DFT results

La₂GaO₂ (space group I4/mmm, tetragonal) by PBEsol → formation enthalpy -2.4 eV/atom
Ce₂CuO₄ (space group I4/mmm, tetragonal) by r2SCAN (remark: doubtful: it includes the strain energy of another functional's geometry) → formation enthalpy -3.0 eV/atom
La₂Y₃LuO₉ (space group P3m1, trigonal) by PBEsol → formation enthalpy -3.5 eV/atom
C₇H₆P₂ (space group P2₁, monoclinic) by PET-OMAD-S+D3(BJ) (machine-learned potential) → formation enthalpy 0.1 eV/atom
Sn₂HfF₈ (space group C2/m, monoclinic) by rev-vdW-DF2 → formation enthalpy -3.1 eV/atom
Ca₂LaLuCu₂Se₆ (space group Pm, monoclinic) by HSE06 → formation enthalpy -1.7 eV/atom
C₄H₁₂F₄O₂Te₂Sn₂ (space group P-1, triclinic) by SevenNet-0+D3(BJ) (machine-learned potential) → formation enthalpy -0.7 eV/atom
BaCuZn₃ (space group Pm-3m, cubic) by LDA+SOC → formation enthalpy -0.1 eV/atom
VMoPt14 (space group Imm2) by SOGGA (remark: doubtful: it includes the strain energy of another functional's geometry) → formation enthalpy -0.1 eV/atom
CuCoCl₃Br (space group P1, triclinic) by PBEsol → formation enthalpy -0.5 eV/atom
CaMgCd₂Al₂ (space group P-3m1, trigonal) by PBEsol → formation enthalpy -0.2 eV/atom
Cu₂CoPbSe₄ (space group I-42m, tetragonal) by revTPSS (remark: doubtful: it includes the strain energy of another functional's geometry) → formation enthalpy -0.1 eV/atom